Simulation summary

Calculations on Ag substituting for Hf in m-HfO2 (net spin 1 μB at charge 0 and 0 μB at charge -1) with DD-r²SCAN + one-dimensional multiphonon theory with HSE06 coupling (remark: one charge is never the lowest (negative U); the host also self-traps holes; from an extrapolated curve; other routes probably dominate; such values missed their lab check badly, and real capture can be far faster) yield a direct multiphonon hole capture cross-section at 300 K, charge state -1 of 7.4e-15 cm².

With a collision-limit estimate on ωB97M-V//PBE0-D3(BJ) with Lindemann falloff, we obtain for the gas-phase reaction CoO → Co + O (remark: not checked against measurements; unsure, as CCSD(T) disagrees) a log10 of the upper limit to the rate constant in s⁻¹ at 300 °C in 100 Pa of N2 of -24.2.

With optB88-vdW//rev-vdW-DF2, we obtain for H atom transfer from adsorbed N(CH3)2 to the Al-terminated Al3Ti(110) surface, leaving CH3NCH2* (remark: not checked against measurements) a reaction energy at infinite separation of the adsorbed species of 0.82 eV.

With r²SCAN, we obtain for Gd-substituted wurtzite Al0.67Sc0.33N (2.08% cation-site substitution) (stress-free, one quasi-random Al31Sc16GdN48 cell, uniform polarization reversal through the layered hexagonal structure) (remark: the same calculation in r2SCAN+rVV10 missed its lab check; real films switch at far lower fields) an E_c (intrinsic, max. path slope, forward) of 13.9 MV/cm and a homogeneous-switching coercive field from the path's steepest slope, backward of 14.3 MV/cm.

Calculations on slip by 1/3[-12-10] on (10-11) in Ru (space group P6_3/mmc, No. 194) with RPBE on r²SCAN geometries (remark: not checked against measurements) yield an unstable stacking-fault energy, relaxed only along the normal of 1558 mJ/m².

With PBEsol on HSE06 geometries, we obtain for a Sr vacancy in antiferrodistortive SrTiO3 (charge -1, spin 1/2, about C1 symmetry, nucleus: Sr with 12 O at 2.55 to 3.03 Å, 3.03 Å from the atom with the most spin) (remark: this charge is never the stable one; some of the distortion may be the host's own; the isotropic part lacks core polarization) an a_iso(⁸⁷Sr) of 1.89 MHz and a ⁸⁷Sr anisotropic hyperfine coupling b (A∥ = a + 2b) of 0.04 MHz.

With r²SCAN on r²SCAN+rVV10 geometries, we obtain for a Hf atom (in C6H20HfN3O3Zr; bonded to 3 O, and to 2 O of the surface) of the adsorbed product of the step Hf-O-H* + Zr(NMe2)4 → Hf-O-Zr(NMe2)3* + HNMe2 (earlier: HfCl4 binds at O-H and loses Cl as HCl, then H2O replaces the grafted group's Cl with OH, releasing HCl (three times)) on α-cristobalite SiO2(101) with 4.9 Q³ silanols/nm² (coverage 0.61 per nm²) (remark: the product may have lower forms; less sure, as electrons probably drifted into a level that the hole pulls down) a final-state Bader charge of Hf, including the core-hole charge of 2.76 e and an adsorbate Bader electron gain in the core-hole state (overstates charge transfer) of 0.29.

With transition-state theory on rev-vdW-DF2//r²SCAN+rVV10, we obtain for the reaction N-H* + Hf(NMe2)4 → N-Hf(NMe2)3* + HNMe2 (Hf(NMe2)4 = tetrakis(dimethylamido)hafnium) at a full inhibitor layer of trichloro(propyl)silane (bound by Si(nPr)Cl3 + H* → SiC3H7Cl2* + HCl; 2.6 per nm²), less one molecule per cell, on non-crystalline Si3N4 with 4.3 surface NH2 and 4.3 surface NH per square nanometer (1.16 nm² cell, gas at 10 Pa) (remark: not checked against measurements; its edge-sharing tetrahedra may be unusually reactive; one patch of a glass that a learned potential made; the slab has a lower form; with estimated vibrations) an Arrhenius activation energy referenced to the adsorbed state at 250 °C of 1.33 eV, a log10 of the rate constant from the adsorbed state in s⁻¹ at 250 °C of -4.4, a log10 of the rate constant of the reverse reaction in s⁻¹ at 250 °C of 10.5 and a decadic logarithm of the reaction probability per incident molecule at 250 °C of -19.1.

With rev-vdW-DF2//PBE0-D3(BJ), we obtain for the gas-phase reaction CH3C(CH2)NH2 → CH2CCH2 + NH3 (remark: not checked against measurements) a molar enthalpy of reaction at 298 K of 127.6 kJ/mol.

With r²SCAN+rVV10, we obtain for initially clean Mo(110) after adsorption of 1.2 N atoms per nm² (0.84 nm² cell) (remark: from a provisional projection) an initial-state average ICOHP of the back bonds to Mo left unbroken, for surface Mo that gains 1 added N neighbours of -2.27 eV and an ICOHP_avg,after of retained Mo–Mo back bonds for surface Mo coordinated by 1 added N of -1.98 eV.

Calculations on substitutional O at the Ti site 3.8 Å below the Si/Ti-terminated Ti5Si3(0001) surface (O relaxes off the site) with BEEF-vdW on rescaled rev-vdW-DF2 geometries (remark: the same calculation in rev-vdW-DF2 missed its lab check on pure metals) yield an E_f(O_Ti) referenced to H2O(g) − H2(g) and solid Ti of 2.81 eV.

Calculations on an Y interstitial defect in Si-I (charge 0, spin 3/2, about Td symmetry, nucleus: Y with 10 Si at 2.56 to 2.84 Å, part of the defect and with the most spin) with r²SCAN on HSE06 geometries (remark: the ground state is unsure; probably depends on the cell's size) yield a spin-up minus spin-down electron count in the atom's Voronoi cell of 0.395 electrons.

Calculations on an O atom (bonded to 1 Ga and 2 Zn; 3.81 Å from the defect) at an O vacancy (charge +2; the missing O was bonded to 1 In, 2 Ga and 1 Zn; nearest metals Ga at 2.1 Å, Ga at 2.2 Å, In at 2.5 Å, Zn at 2.8 Å and Ga at 3.7 Å) in amorphous InGaZnO4 of low density (5.53 g/cm³) with LAK on r²SCAN geometries (remark: such values missed their lab check; a learned potential made the glass; the sign means little, as η is near 1) yield a C_Q(¹⁷O) of 3.80 MHz.

With rev-vdW-DF2, we obtain for the dissociation of adsorbed CH3OH into adsorbed CH3O and H on the N/Ti-terminated TiN(100) surface a length of the breaking O-H bond in the transition state of 1.29 Å, a magnitude of the imaginary frequency at the transition state in the rigid-slab approximation of 975 cm⁻¹, a transition-state net Bader charge of the adsorbate of -0.16 e and a zero-point energy correction to the forward activation energy of -0.16 eV.

Calculations on an O atom (bonded to 1 In and 2 Ga; to 3 In and 1 Ga without the defect; 2.45 Å from the defect) at an O vacancy holding one H (charge -1; as H on metal; the missing O was bonded to 3 In and 1 Ga; nearest metals In at 1.7 Å, Ga at 2.2 Å, In at 2.2 Å, Ga at 2.5 Å and Ga at 3.5 Å) in indium gallium oxide (amorphous, 2 In per 1 Ga) with HSE06 on r²SCAN geometries (remark: such values missed their lab check; a learned potential made the glass; metals trap two of the electrons, and in HSE06 such forms are almost never as stable as charge +1) yield a C_Q(¹⁷O) of -5.96 MHz.

With LAK, we obtain for L12 MgAg3 (r2SCAN structure) a v_F (Fermi-surface average) of 14.2 ×10⁵ m/s.

With LC-ωPBE, we obtain for a near-interface N dangling bond with two Si back bonds for Si3N4 on polar-oriented Al0.25Ga0.75N (1.8 Å into the amorphous Si3N4 from interface 2, the N face, (000-1), of Al0.25Ga0.75N against Si3N4, total charge 0, reaction: among the atoms of N• + H2, a step that breaks N-H and N-H and forms N-Si, N-H and Si-H) (remark: one path at one site in one model; a more direct path may be much lower; the dangling bond's spin starts on another atom; more than one step, with one saddle converged; not checked against measurements) a TS energy referenced to the separated reactants, neutral dangling bond and gas-phase H2 of 0.03 eV.

Calculations on F substituting for O in theta-Al2O3 (charge 0, spin 1/2, on the O site with 3 Al at a mean 1.79 Å, about Cs symmetry, nucleus: Al with 1 F at 1.81 Å and 5 O at 1.82 to 2.00 Å, 3.51 Å from the atom with the most spin) with DD-PBE0 on HSE06 geometries (remark: this charge is never the stable one) yield an e²qQ/h of ²⁷Al of 4.35 MHz and a spin-up minus spin-down electron count in the atom's Voronoi cell of 0.008 electrons.

Calculations on a short-circuited metal-insulator-metal stack (metal: Mo(110), insulator: wurtzite AlN(0001)) (12 cation planes thick, bcc Mo strained to fit the film, abrupt single-domain model) with r²SCAN+rVV10 (remark: this method missed its lab check; includes any change in the interface's bonding) yield a change in electron Schottky barrier height on polarization reversal (P away from minus toward the electrode) of -0.65 eV, a thick-film-scaled change in the interfacial barrier E_C − E_F on ferroelectric switching (P away from minus toward the electrode) of -0.64 eV and an effective screening length λ_eff of -0.021 Å.

Calculations on RuO4 adsorbed on W (110), bare (1.13 nm² cell) with r²SCAN+rVV10 (remark: a lower, reacted state exists) yield a d_min(O_molecule–W_surface) of 1.83 Å, a d_min(Ru_molecule–W_surface) of 2.57 Å, a relative lengthening of the molecule's most elongated Ru-O bond upon adsorption of 20 % and a net Bader charge on the adsorbed molecule of -2.88 e.

With RPBE, we obtain for C at the Σ27(115)[1-10] STGB in fcc Cu (one solute atom per 1.00 nm²) (remark: the same calculation in r2SCAN missed its lab check) a segregation energy at the most stable site, relative to an interstitial site in bulk Cu (negative = favorable segregation) of -0.39 eV.

With r²SCAN, we obtain for an O atom (bonded to 2 In and 1 Zn; 3.40 Å from the defect) at an O vacancy holding one H (charge +1; as H on metal; the missing O was bonded to 1 In, 1 Ga and 2 Zn; nearest metals Ga at 1.8 Å, Zn at 2.0 Å, In at 2.1 Å, Zn at 2.7 Å and Zn at 3.0 Å) in amorphous In-Ga-Zn oxide (In:Ga:Zn = 5:1:6) (remark: such values missed their lab check; a learned potential made the glass) a C_Q(¹⁷O) of 5.05 MHz and a quadrupole asymmetry parameter η of 0.69.

With r²SCAN+rVV10//rev-vdW-DF2, we obtain for the SiN(a) → N(a) + Si(a) dissociation step on the Si-terminated (112) facet of tetragonal MoSi2 (remark: the same calculation in rev-vdW-DF2 missed its lab check; the surface itself rearranges; the saddle has no imaginary mode on a rigid slab) an activation energy (E_a) relative to the adsorbed reactant state of 0.58 eV.

With r²SCAN, we obtain for the extrinsic stacking fault on (0001) in SiC (space group P63mc) (repeated every 53 Å) (remark: not checked against measurements) a calculated narrowing of the energy gap E_g of 0.596 eV, a ΔE_v relative to the perfect crystal of 0.074 eV and an E_CBM − E_CBM(perfect crystal) of -0.522 eV.